Computed values

According to PBEsol ΔSCF on r2SCAN+rVV10 geometries, a surface Hf atom (bonded to 6 O, and to N of the adsorbate; 1.4 Å below the adsorbate-free surface's top heavy atom) beside intact adsorbed ZrCp(NMe2)3 on OH-terminated amorphous HfO2 (6.7 OH nm⁻²) (adsorbed at a surface density of 0.84 × 10¹⁴ per cm²) (remark: its lab check passed, but had no case like this; one small patch, and a learned potential made the glass; a bond of the surface opens; less sure for a transition metal in a compound) has an E_B(Hf 4f7/2) − E_B(substrate Hf 4f7/2) of 0.49 eV.